| formula | space group | theory | result |
|---|---|---|---|
| praseodymium(III) formate | R3m | DFT-r2SCAN | stiffness coefficient c11 131 GPa; stiffness coefficient c12 67.2 GPa; stiffness coefficient c13 52.3 GPa; stiffness coefficient c33 125 GPa; stiffness coefficient c44 31.2 GPa; stiffness coefficient c14 -9.6 GPa |
| Nb3MoRu | Cmcm | DFT-r2SCAN | stiffness coefficient c11 350 GPa; stiffness coefficient c12 141 GPa; stiffness coefficient c13 198 GPa; stiffness coefficient c22 386 GPa; stiffness coefficient c23 138 GPa; stiffness coefficient c33 351 GPa |